r2SCAN+rVV10 predicts that a tetragonal P4mm BaTiO3(001) ferroelectric capacitor with Rh(001) electrodes under short-circuit boundary conditions (16 cation planes thick, ending in TiO2 below and BaO above, fcc Rh strained to fit the film, abrupt single-domain model, polarized toward the top interface, planes counted from the interface that the polarization points away from) (remark: not checked against measurements) has a mean cation Bader charge q_Bader in cation plane 1 of 2.14 e, a mean cation Bader charge q_Bader in cation plane 2 of 1.57 e, a mean cation Bader charge q_Bader in cation plane 3 of 2.28 e, a mean cation Bader charge q_Bader in cation plane 4 of 1.56 e, a mean cation Bader charge q_Bader in cation plane 5 of 2.28 e and a mean cation Bader charge q_Bader in cation plane 6 of 1.56 e.
r2SCAN+rVV10 gives a wurtzite AlN(0001) thin-film capacitor with its top and bottom Pt(110) electrodes shorted together (single-domain film of 8 cation layers, sharp interfaces, fcc Pt electrodes strained to the film lattice, layer 1 at the interface P points away from) (remark: not checked against measurements; an electrode reconstructed) a mean cation Bader charge q_Bader in cation plane 1 of 2.40 e, a mean cation Bader charge q_Bader in cation plane 2 of 2.40 e, a mean cation Bader charge q_Bader in cation plane 3 of 2.40 e, a mean cation Bader charge q_Bader in cation plane 4 of 2.40 e, a mean cation Bader charge q_Bader in cation plane 5 of 2.40 e and a mean cation Bader charge q_Bader in cation plane 6 of 2.40 e.
r2SCAN+rVV10 predicts that a shorted capacitor of polar (Pca21) Hf0.5Zr0.5O2 (001) between Ti-ended TiN(111) electrodes (8 cation planes thick, ordered alloy, rock-salt TiN strained to fit the film, abrupt single-domain model, polarization counted from cubic fluorite, with 1/2 F added for each outermost cation at its top interface, polarized away from the top interface, planes counted from the interface that the polarization points away from) (remark: not checked against measurements) has a mean cation Bader charge q_Bader in cation plane 1 of 2.41 e, a mean cation Bader charge q_Bader in cation plane 2 of 2.67 e, a mean cation Bader charge q_Bader in cation plane 3 of 2.67 e, a mean cation Bader charge q_Bader in cation plane 4 of 2.67 e, a mean cation Bader charge q_Bader in cation plane 5 of 2.67 e and a mean cation Bader charge q_Bader in cation plane 6 of 2.63 e.
r2SCAN+rVV10 gives a shorted Hf0.5Zr0.5O2 FeCAP (Pca21 phase, (001) orientation) with RuAl(110) on both sides (8 cation planes thick, ordered alloy, CsCl-type RuAl strained to fit the film, abrupt single-domain model, polarization counted from cubic fluorite, polarized from bottom to top, with one O vacancy in the outermost layer at the bottom interface, one per 79 Å², neutral cell, planes counted from the interface that the polarization points away from) (remark: not checked against measurements) a mean cation Bader charge q_Bader in cation plane 1 of 2.45 e, a mean cation Bader charge q_Bader in cation plane 2 of 2.67 e, a mean cation Bader charge q_Bader in cation plane 3 of 2.67 e, a mean cation Bader charge q_Bader in cation plane 4 of 2.67 e, a mean cation Bader charge q_Bader in cation plane 5 of 2.67 e and a mean cation Bader charge q_Bader in cation plane 6 of 2.67 e.
r2SCAN+rVV10 gives a wurtzite Al0.67Sc0.33N(0001) thin-film capacitor with its top and bottom Al(111) electrodes shorted together (8 cation planes thick, ordered alloy with zigzag chains of the rarer cation, fcc Al strained to fit the film, abrupt single-domain model, with 2/3 N added for each outermost cation at its top interface, polarized away from the top interface, planes counted from the interface that the polarization points away from) (remark: not checked against measurements; an electrode reconstructed) a mean cation Bader charge q_Bader in cation plane 1 of 2.24 e, a mean cation Bader charge q_Bader in cation plane 2 of 2.23 e, a mean cation Bader charge q_Bader in cation plane 3 of 2.23 e, a mean cation Bader charge q_Bader in cation plane 4 of 2.23 e, a mean cation Bader charge q_Bader in cation plane 5 of 2.23 e and a mean cation Bader charge q_Bader in cation plane 6 of 2.23 e.
r2SCAN+rVV10 gives a wurtzite AlN(0001) thin-film capacitor with its top and bottom Ir(111) electrodes shorted together (single-domain film of 8 cation layers, sharp interfaces, fcc Ir electrodes strained to the film lattice, layer 1 at the interface P points away from) (remark: not checked against measurements) a mean cation Bader charge q_Bader in cation plane 1 of 2.40 e, a mean cation Bader charge q_Bader in cation plane 2 of 2.40 e, a mean cation Bader charge q_Bader in cation plane 3 of 2.40 e, a mean cation Bader charge q_Bader in cation plane 4 of 2.40 e, a mean cation Bader charge q_Bader in cation plane 5 of 2.40 e and a mean cation Bader charge q_Bader in cation plane 6 of 2.40 e.
r2SCAN+rVV10 predicts that the short-circuited NbN(111)/wz-Al0.67Sc0.33N(0001)/NbN(111) heterostructure with each electrode terminated by its Nb plane (8-cation-plane alloy film, zigzag-chain minority-cation order, NbN (rock salt) strained to match, abrupt contacts, single-domain state, planes indexed from the contact P points away from) (remark: not checked against measurements; the electrode is strained by up to 5.0%) has a mean cation Bader charge q_Bader in cation plane 1 of 2.19 e, a mean cation Bader charge q_Bader in cation plane 2 of 2.23 e, a mean cation Bader charge q_Bader in cation plane 3 of 2.23 e, a mean cation Bader charge q_Bader in cation plane 4 of 2.23 e, a mean cation Bader charge q_Bader in cation plane 5 of 2.23 e and a mean cation Bader charge q_Bader in cation plane 6 of 2.23 e.
r2SCAN+rVV10 gives an MFM capacitor at V = 0 (film: Pca21 HfO2 (001), both electrodes: NbN (111) with N termination) (monodomain film 8 cation layers thick, rock-salt NbN strained into registry with it, atomically sharp interfaces, cubic fluorite taken as zero polarization, layer count starting next to the electrode that P points away from) (remark: not checked against measurements; an electrode reconstructed) a mean cation Bader charge q_Bader in cation plane 1 of 2.62 e, a mean cation Bader charge q_Bader in cation plane 2 of 2.65 e, a mean cation Bader charge q_Bader in cation plane 3 of 2.65 e, a mean cation Bader charge q_Bader in cation plane 4 of 2.65 e, a mean cation Bader charge q_Bader in cation plane 5 of 2.65 e and a mean cation Bader charge q_Bader in cation plane 6 of 2.66 e.
r2SCAN+rVV10 gives an orthorhombic (Pca2_1) ZrO2(001) ferroelectric capacitor with Ag(111) electrodes at zero bias (8 cation planes thick, fcc Ag strained to fit the film, abrupt single-domain model, polarization counted from cubic fluorite, planes counted from the interface that the polarization points away from) (remark: not checked against measurements; the electrode is strained by up to 5.3%) a mean cation Bader charge q_Bader in cation plane 1 of 2.60 e, a mean cation Bader charge q_Bader in cation plane 2 of 2.67 e, a mean cation Bader charge q_Bader in cation plane 3 of 2.68 e, a mean cation Bader charge q_Bader in cation plane 4 of 2.68 e, a mean cation Bader charge q_Bader in cation plane 5 of 2.68 e and a mean cation Bader charge q_Bader in cation plane 6 of 2.69 e.
r2SCAN+rVV10 predicts that an orthorhombic (Pca2_1) ZrO2(001) ferroelectric capacitor with Re(0001) electrodes at zero bias (8 cation planes thick, hcp Re strained to fit the film, abrupt single-domain model, polarization counted from cubic fluorite, planes counted from the interface that the polarization points away from) (remark: not checked against measurements; the electrode is strained by up to 6.0%) has a mean cation Bader charge q_Bader in cation plane 1 of 2.45 e, a mean cation Bader charge q_Bader in cation plane 2 of 2.67 e, a mean cation Bader charge q_Bader in cation plane 3 of 2.68 e, a mean cation Bader charge q_Bader in cation plane 4 of 2.68 e, a mean cation Bader charge q_Bader in cation plane 5 of 2.68 e and a mean cation Bader charge q_Bader in cation plane 6 of 2.68 e.
r2SCAN+rVV10 gives a short-circuited CoSi2(001)/Hf0.5Zr0.5O2(001)/CoSi2(001) capacitor with a ferroelectric Pca2_1 film and Co-terminated electrodes (8 cation planes thick, ordered alloy, fluorite-type CoSi2 strained to fit the film, abrupt single-domain model, polarization counted from cubic fluorite, polarized from bottom to top, with one O moved from the film's outermost layer into the electrode at the bottom interface, one per 53 Å², neutral cell, planes counted from the interface that the polarization points away from) (remark: not checked against measurements; the electrode is strained by up to 5.1%) a mean cation Bader charge q_Bader in cation plane 1 of 2.52 e, a mean cation Bader charge q_Bader in cation plane 2 of 2.66 e, a mean cation Bader charge q_Bader in cation plane 3 of 2.66 e, a mean cation Bader charge q_Bader in cation plane 4 of 2.67 e, a mean cation Bader charge q_Bader in cation plane 5 of 2.67 e and a mean cation Bader charge q_Bader in cation plane 6 of 2.67 e.
r2SCAN+rVV10 predicts that a shorted capacitor of tetragonal (P4mm) PbTiO3 (001) between SrO-ended SrMoO3(001) electrodes (17 cation planes thick, ending in TiO2, cubic perovskite SrMoO3 strained to fit the film, abrupt single-domain model, planes counted from the interface that the polarization points away from) (remark: not checked against measurements) has a mean cation Bader charge q_Bader in cation plane 1 of 2.30 e, a mean cation Bader charge q_Bader in cation plane 2 of 1.43 e, a mean cation Bader charge q_Bader in cation plane 3 of 2.31 e, a mean cation Bader charge q_Bader in cation plane 4 of 1.43 e, a mean cation Bader charge q_Bader in cation plane 5 of 2.31 e and a mean cation Bader charge q_Bader in cation plane 6 of 1.43 e.
r2SCAN+rVV10 predicts that a shorted capacitor of tetragonal (P4mm) PbTiO3 (001) between Pt(001) electrodes (17 cation planes thick, ending in TiO2, fcc Pt strained to fit the film, abrupt single-domain model, with Nb in place of all the outermost cations at its top interface, polarized away from the top interface, planes counted from the interface that the polarization points away from) (remark: not checked against measurements) has a mean cation Bader charge q_Bader in cation plane 1 of 2.70 e, a mean cation Bader charge q_Bader in cation plane 2 of 1.44 e, a mean cation Bader charge q_Bader in cation plane 3 of 2.28 e, a mean cation Bader charge q_Bader in cation plane 4 of 1.42 e, a mean cation Bader charge q_Bader in cation plane 5 of 2.28 e and a mean cation Bader charge q_Bader in cation plane 6 of 1.42 e.
r2SCAN+rVV10 predicts that an MFM capacitor at V = 0 (film: Pca21 ZrO2 (001), both electrodes: TiN (111) with Ti termination) (monodomain film 6 cation layers thick, rock-salt TiN strained into registry with it, atomically sharp interfaces, cubic fluorite taken as zero polarization, layer count starting next to the electrode that P points away from) (remark: not checked against measurements) has a mean cation Bader charge q_Bader in cation plane 1 of 2.19 e, a mean cation Bader charge q_Bader in cation plane 2 of 2.67 e, a mean cation Bader charge q_Bader in cation plane 3 of 2.68 e, a mean cation Bader charge q_Bader in cation plane 4 of 2.68 e, a mean cation Bader charge q_Bader in cation plane 5 of 2.64 e and a mean cation Bader charge q_Bader in cation plane 6 of 1.92 e.
r2SCAN+rVV10 gives a wurtzite GaN(0001) thin-film capacitor with its top and bottom Al(111) electrodes shorted together (8 cation planes thick, fcc Al strained to fit the film, single domain, planes counted from the interface that the polarization points away from) (remark: not checked against measurements; an electrode reconstructed; an interface reacted) a mean cation Bader charge q_Bader in cation plane 1 of 0.03 e, a mean cation Bader charge q_Bader in cation plane 2 of 1.61 e, a mean cation Bader charge q_Bader in cation plane 3 of 1.62 e, a mean cation Bader charge q_Bader in cation plane 4 of 1.62 e, a mean cation Bader charge q_Bader in cation plane 5 of 1.62 e and a mean cation Bader charge q_Bader in cation plane 6 of 1.62 e.
r2SCAN+rVV10 gives a shorted capacitor of tetragonal (P4mm) BaTiO3 (001) between Ir(001) electrodes (17 cation planes thick, ending in BaO, fcc Ir strained to fit the film, abrupt single-domain model, planes counted from the interface that the polarization points away from) (remark: not checked against measurements) a mean cation Bader charge q_Bader in cation plane 1 of 1.48 e, a mean cation Bader charge q_Bader in cation plane 2 of 2.25 e, a mean cation Bader charge q_Bader in cation plane 3 of 1.57 e, a mean cation Bader charge q_Bader in cation plane 4 of 2.28 e, a mean cation Bader charge q_Bader in cation plane 5 of 1.57 e and a mean cation Bader charge q_Bader in cation plane 6 of 2.28 e.
r2SCAN+rVV10 predicts that a shorted capacitor of polar (Pca21) Hf0.5Zr0.5O2 (001) between NbN(001) electrodes (8 cation planes thick, ordered alloy, rock-salt NbN strained to fit the film, abrupt single-domain model, polarization counted from cubic fluorite, planes counted from the interface that the polarization points away from) (remark: not checked against measurements; the electrode is strained by up to 6.6%; the film became distorted at an interface) has a mean cation Bader charge q_Bader in cation plane 1 of 2.60 e, a mean cation Bader charge q_Bader in cation plane 2 of 2.68 e, a mean cation Bader charge q_Bader in cation plane 3 of 2.68 e, a mean cation Bader charge q_Bader in cation plane 4 of 2.67 e, a mean cation Bader charge q_Bader in cation plane 5 of 2.67 e and a mean cation Bader charge q_Bader in cation plane 6 of 2.67 e.
r2SCAN+rVV10 predicts that a shorted capacitor of polar (Pca21) Hf0.5Zr0.5O2 (001) between Au(111) electrodes (8 cation planes thick, ordered alloy, fcc Au strained to fit the film, abrupt single-domain model, polarization counted from cubic fluorite, planes counted from the interface that the polarization points away from) (remark: not checked against measurements; an electrode reconstructed) has a mean cation Bader charge q_Bader in cation plane 1 of 2.61 e, a mean cation Bader charge q_Bader in cation plane 2 of 2.67 e, a mean cation Bader charge q_Bader in cation plane 3 of 2.68 e, a mean cation Bader charge q_Bader in cation plane 4 of 2.68 e, a mean cation Bader charge q_Bader in cation plane 5 of 2.68 e and a mean cation Bader charge q_Bader in cation plane 6 of 2.68 e.
r2SCAN+rVV10 predicts that an orthorhombic (Pca2_1) Hf0.5Zr0.5O2(111) ferroelectric capacitor with Ru(0001) electrodes at zero bias (6 cation planes thick, ordered alloy, hcp Ru strained to fit the film, abrupt single-domain model, polarization counted from cubic fluorite, polarized from bottom to top, with one added H atom in the top electrode, one per 45 Å², neutral cell, planes counted from the interface that the polarization points away from) (remark: not checked against measurements) has a mean cation Bader charge q_Bader in cation plane 1 of 2.57 e, a mean cation Bader charge q_Bader in cation plane 2 of 2.67 e, a mean cation Bader charge q_Bader in cation plane 3 of 2.67 e, a mean cation Bader charge q_Bader in cation plane 4 of 2.67 e, a mean cation Bader charge q_Bader in cation plane 5 of 2.67 e and a mean cation Bader charge q_Bader in cation plane 6 of 2.52 e.
r2SCAN+rVV10 predicts that a polar orthorhombic Hf0.5Zr0.5O2(111) thin film (space group Pca2_1) with platinum (111) top and bottom electrodes shorted together (4 cation layers, ordered alloy, fcc Pt strained to match the film, abrupt interfaces, single domain, polarization referenced to cubic fluorite, layers numbered along the polarization direction) (remark: not checked against measurements; an electrode reconstructed) has a mean cation Bader charge q_Bader in cation plane 1 of 2.63 e, a mean cation Bader charge q_Bader in cation plane 2 of 2.67 e, a mean cation Bader charge q_Bader in cation plane 3 of 2.67 e and a mean cation Bader charge q_Bader in cation plane 4 of 2.58 e.
r2SCAN+rVV10 gives an orthorhombic (Pca2_1) HfO2(001) ferroelectric capacitor with W(110) electrodes at zero bias (8 cation planes thick, bcc W strained to fit the film, abrupt single-domain model, polarization counted from cubic fluorite, planes counted from the interface that the polarization points away from) (remark: not checked against measurements) a mean cation Bader charge q_Bader in cation plane 1 of 2.44 e, a mean cation Bader charge q_Bader in cation plane 2 of 2.65 e, a mean cation Bader charge q_Bader in cation plane 3 of 2.65 e, a mean cation Bader charge q_Bader in cation plane 4 of 2.65 e, a mean cation Bader charge q_Bader in cation plane 5 of 2.66 e and a mean cation Bader charge q_Bader in cation plane 6 of 2.66 e.
r2SCAN+rVV10 predicts that a shorted capacitor of tetragonal (P4mm) PbTiO3 (001) between Ru-ended RuAl(001) electrodes (17 cation planes thick, ending in PbO, CsCl-type RuAl strained to fit the film, abrupt single-domain model, planes counted from the interface that the polarization points away from) (remark: not checked against measurements; the electrode is strained by up to 8.0%) has a mean cation Bader charge q_Bader in cation plane 1 of 1.35 e, a mean cation Bader charge q_Bader in cation plane 2 of 2.28 e, a mean cation Bader charge q_Bader in cation plane 3 of 1.42 e, a mean cation Bader charge q_Bader in cation plane 4 of 2.28 e, a mean cation Bader charge q_Bader in cation plane 5 of 1.42 e and a mean cation Bader charge q_Bader in cation plane 6 of 2.28 e.
r2SCAN+rVV10 predicts that a shorted capacitor of wurtzite Al0.75Sc0.25N (0001) between Ta-ended TaC(111) electrodes (8 cation planes thick, ordered alloy with zigzag chains of the rarer cation, rock-salt TaC strained to fit the film, abrupt single-domain model, planes counted from the interface that the polarization points away from) (remark: not checked against measurements) has a mean cation Bader charge q_Bader in cation plane 1 of 2.24 e, a mean cation Bader charge q_Bader in cation plane 2 of 2.26 e, a mean cation Bader charge q_Bader in cation plane 3 of 2.26 e, a mean cation Bader charge q_Bader in cation plane 4 of 2.26 e, a mean cation Bader charge q_Bader in cation plane 5 of 2.26 e and a mean cation Bader charge q_Bader in cation plane 6 of 2.26 e.
r2SCAN+rVV10 gives a (001)-oriented ferroelectric PbTiO3 film (P4mm) sandwiched between short-circuited iridium-terminated IrAl(001) electrodes (16 cation planes thick, ending in TiO2 below and PbO above, CsCl-type IrAl strained to fit the film, abrupt single-domain model, polarized toward the top interface, planes counted from the interface that the polarization points away from) (remark: not checked against measurements; the electrode is strained by up to 8.3%) a mean cation Bader charge q_Bader in cation plane 1 of 2.23 e, a mean cation Bader charge q_Bader in cation plane 2 of 1.43 e, a mean cation Bader charge q_Bader in cation plane 3 of 2.28 e, a mean cation Bader charge q_Bader in cation plane 4 of 1.43 e, a mean cation Bader charge q_Bader in cation plane 5 of 2.29 e and a mean cation Bader charge q_Bader in cation plane 6 of 1.43 e.
r2SCAN+rVV10 gives a shorted capacitor of wurtzite Al0.67Sc0.33N (0001) between Mo(110) electrodes (8 cation planes thick, ordered alloy with zigzag chains of the rarer cation, bcc Mo strained to fit the film, abrupt single-domain model, with 2/3 N added for each outermost cation at its top interface, polarized toward the top interface, planes counted from the interface that the polarization points away from) (remark: not checked against measurements) a mean cation Bader charge q_Bader in cation plane 1 of 2.18 e, a mean cation Bader charge q_Bader in cation plane 2 of 2.23 e, a mean cation Bader charge q_Bader in cation plane 3 of 2.23 e, a mean cation Bader charge q_Bader in cation plane 4 of 2.23 e, a mean cation Bader charge q_Bader in cation plane 5 of 2.23 e and a mean cation Bader charge q_Bader in cation plane 6 of 2.22 e.
r2SCAN+rVV10 gives a shorted capacitor of polar (Pca21) Hf0.5Zr0.5O2 (001) between Ir(110) electrodes (8 cation planes thick, ordered alloy, fcc Ir strained to fit the film, abrupt single-domain model, polarization counted from cubic fluorite, polarized from bottom to top, with one O vacancy in the outermost layer at the top interface, one per 79 Å², neutral cell, planes counted from the interface that the polarization points away from) (remark: not checked against measurements) a mean cation Bader charge q_Bader in cation plane 1 of 2.60 e, a mean cation Bader charge q_Bader in cation plane 2 of 2.67 e, a mean cation Bader charge q_Bader in cation plane 3 of 2.67 e, a mean cation Bader charge q_Bader in cation plane 4 of 2.67 e, a mean cation Bader charge q_Bader in cation plane 5 of 2.67 e and a mean cation Bader charge q_Bader in cation plane 6 of 2.67 e.
r2SCAN+rVV10 gives the short-circuited NiSi2(001)/wz-AlN(0001)/NiSi2(001) heterostructure with each electrode terminated by its Ni plane (8 cation planes thick, fluorite-type NiSi2 strained to fit the film, abrupt single-domain model, planes counted from the interface that the polarization points away from) (remark: not checked against measurements; an electrode reconstructed) a mean cation Bader charge q_Bader in cation plane 1 of 2.39 e, a mean cation Bader charge q_Bader in cation plane 2 of 2.39 e, a mean cation Bader charge q_Bader in cation plane 3 of 2.40 e, a mean cation Bader charge q_Bader in cation plane 4 of 2.40 e, a mean cation Bader charge q_Bader in cation plane 5 of 2.40 e and a mean cation Bader charge q_Bader in cation plane 6 of 2.40 e.
r2SCAN+rVV10 gives a wurtzite AlN(0001) thin-film capacitor with its top and bottom W(111) electrodes shorted together (8 cation planes thick, bcc W strained to fit the film, abrupt single-domain model, planes counted from the interface that the polarization points away from) (remark: not checked against measurements) a mean cation Bader charge q_Bader in cation plane 1 of 2.39 e, a mean cation Bader charge q_Bader in cation plane 2 of 2.40 e, a mean cation Bader charge q_Bader in cation plane 3 of 2.40 e, a mean cation Bader charge q_Bader in cation plane 4 of 2.40 e, a mean cation Bader charge q_Bader in cation plane 5 of 2.40 e and a mean cation Bader charge q_Bader in cation plane 6 of 2.40 e.
r2SCAN+rVV10 predicts that the short-circuited NiSi2(111)/wz-ZnO(0001)/NiSi2(111) heterostructure with each electrode terminated by its Si plane (8 cation planes thick, fluorite-type NiSi2 strained to fit the film, abrupt single-domain model, planes counted from the interface that the polarization points away from) (remark: not checked against measurements) has a mean cation Bader charge q_Bader in cation plane 1 of 1.25 e, a mean cation Bader charge q_Bader in cation plane 2 of 1.27 e, a mean cation Bader charge q_Bader in cation plane 3 of 1.26 e, a mean cation Bader charge q_Bader in cation plane 4 of 1.26 e, a mean cation Bader charge q_Bader in cation plane 5 of 1.27 e and a mean cation Bader charge q_Bader in cation plane 6 of 1.27 e.
r2SCAN+rVV10 gives the short-circuited ZrN(111)/wz-Al0.75Sc0.25N(0001)/ZrN(111) heterostructure with each electrode terminated by its N plane (8 cation planes thick, ordered alloy with zigzag chains of the rarer cation, rock-salt ZrN strained to fit the film, single domain, planes counted from the interface that the polarization points away from) (remark: not checked against measurements; an electrode reconstructed; an interface reacted) a mean cation Bader charge q_Bader in cation plane 1 of 2.28 e, a mean cation Bader charge q_Bader in cation plane 2 of 2.26 e, a mean cation Bader charge q_Bader in cation plane 3 of 2.27 e, a mean cation Bader charge q_Bader in cation plane 4 of 2.27 e, a mean cation Bader charge q_Bader in cation plane 5 of 2.27 e and a mean cation Bader charge q_Bader in cation plane 6 of 2.26 e.
r2SCAN+rVV10 gives a short-circuited CoSi2(001)/HfO2(001)/CoSi2(001) capacitor with a ferroelectric Pca2_1 film and Co-terminated electrodes (8 cation planes thick, fluorite-type CoSi2 strained to fit the film, abrupt single-domain model, polarization counted from cubic fluorite, planes counted from the interface that the polarization points away from) (remark: not checked against measurements; the electrode is strained by up to 5.6%) a mean cation Bader charge q_Bader in cation plane 1 of 2.60 e, a mean cation Bader charge q_Bader in cation plane 2 of 2.66 e, a mean cation Bader charge q_Bader in cation plane 3 of 2.66 e, a mean cation Bader charge q_Bader in cation plane 4 of 2.66 e, a mean cation Bader charge q_Bader in cation plane 5 of 2.66 e and a mean cation Bader charge q_Bader in cation plane 6 of 2.66 e.
r2SCAN+rVV10 predicts that the short-circuited TiN(111)/wz-AlN(0001)/TiN(111) heterostructure with each electrode terminated by its Ti plane (tFE = 6 cation layers, B1-TiN strained to the FE lattice, abrupt monodomain model, layer 1 at the interface P points away from) (remark: not checked against measurements) has a mean cation Bader charge q_Bader in cation plane 1 of 2.39 e, a mean cation Bader charge q_Bader in cation plane 2 of 2.40 e, a mean cation Bader charge q_Bader in cation plane 3 of 2.40 e, a mean cation Bader charge q_Bader in cation plane 4 of 2.40 e, a mean cation Bader charge q_Bader in cation plane 5 of 2.40 e and a mean cation Bader charge q_Bader in cation plane 6 of 1.46 e.